Crystal & Symmetry & Method & Spin wave stiffness [meV Å²] & Exchange stiffness [pJ/m] \\
\hline
Rb3NaSc2Cl9 & P-3m1, no. 164 & r2SCAN & 466 & 0.46 \\
Y3Ni7Rh2 & R-3m & r2SCAN & 756 & 4.9 \\
Ag4TeF10 & I4/m, no. 87 & r2SCAN & 172 & 0.67 \\
Ti5TaCo6 & Immm, no. 71 & r2SCAN & 783 & 12 \\